formula  case  theory  remark  ΔEB(Zn 1s, initial state) with respect to the pristine-film Zn average [eV]  initial-state zinc 1s core-electron binding energy minus that of the same atom without the defect [eV]
a-In-Zn-O (cation ratio In:Zn = 1:2)  Zn atom (bonded to 4 O; 2.36 Å from the defect) at two interstitial H from a split H2 (charge 0; as one H on metal and a hydroxyl; the metals nearest to either H are Zn at 1.6 Å, Zn at 2.4 Å, Zn at 2.4 Å, Zn at 2.5 Å and In at 2.6 Å)  r²SCAN  not checked against measurements; a learned potential made the glass; with the core hole its sign may differ  -0.11  0.04
amorphous In-Ga-Zn oxide (In:Ga:Zn = 3:1:1)  Zn atom (bonded to 4 O; 3.32 Å from the defect) at an O vacancy with one H 2.1 Å away (charge -1; as H on metal; the missing O was bonded to 1 In and 3 Zn; the metals nearest to the vacant site are Zn at 1.6 Å, Zn at 1.9 Å, In at 2.0 Å, Zn at 2.7 Å and Zn at 3.3 Å)  r²SCAN  not checked against measurements; a learned potential made the glass; it may ionize in a larger cell; metals trap two of the electrons, and in HSE06 such forms are almost never as stable as charge +1; without the cell's charged background, about 0.2 eV higher per unit of positive charge; with the core hole its sign may differ  0.24  0.26
amorphous In-Ga-Zn oxide (In:Ga:Zn = 5:1:6)  Zn atom (bonded to 4 O; 3.13 Å from the defect) at an O vacancy holding one H (charge +1; as H on metal; the missing O was bonded to 1 In and 2 Zn; nearest metals Zn at 1.9 Å, Zn at 2.0 Å, In at 2.3 Å, Zn at 2.8 Å and Zn at 3.1 Å)  r²SCAN  not checked against measurements; a learned potential made the glass; includes a lasting rearrangement of the glass; without the cell's charged background, about 0.2 eV higher per unit of positive charge; with the core hole its sign may differ  0.21  0.25
amorphous Ga-Zn oxide (Ga:Zn = 1:5)  Zn atom (bonded to 5 O; to 4 O without the defect; 3.57 Å from the defect) at an O vacancy (charge 0; the missing O was bonded to 1 Ga and 2 Zn; nearest metals Zn at 1.6 Å, Zn at 1.6 Å, Ga at 1.6 Å, Zn at 3.2 Å and Zn at 3.4 Å)  r²SCAN  not checked against measurements; a learned potential made the glass; with the core hole its sign may differ  -0.37  0.04